Simulation summary

[Sn(C3H2O4)(OH)2(H2O)2]⁰(aq), octahedral, singlet, ligand bound by 2 carboxyl O; ligand, in any protonation state: malonate by B3LYP-D4/C-PCM with 12 explicit outer waters => mean Sn–O_carboxyl distance 2.097 Å, ⟨r(Sn–O_OH)⟩ 2.018 Å, ⟨r(Sn–OH2)⟩ 2.137 Å, number of H-bonds donated by the solute to the outer waters 5, number of hydrogen bonds accepted from outer-sphere water molecules 4
[Sn(C2H4NO2)(OH)3(H2O)]⁰(aq), octahedral, singlet, ligand bound by 1 amine N and 1 carboxyl O; ligand, in any protonation state: glycinate by B3LYP-D4/C-PCM with 12 explicit outer waters => mean Sn–O_carboxyl distance 2.141 Å, average Sn–N(amine) bond length 2.210 Å, ⟨r(Sn–O_OH)⟩ 2.044 Å, ⟨r(Sn–OH2)⟩ 2.204 Å, number of H-bonds donated by the solute to the outer waters 7, number of hydrogen bonds accepted from outer-sphere water molecules 7